Calculated properties

r2SCAN+rVV10 run on bixbyite Y2O3(111) with 3.1 bridging OH nm⁻², after Br substitution of 3.1 OH nm⁻², 1.94 nm² cell (remark: from a provisional projection) finished: mean ICOHP for Br-Y pairs where the added Br binds to 3 Y = -2.18 eV, ⟨ICOBI⟩(Br–Y), added Br, CN_Y = 3 = 0.34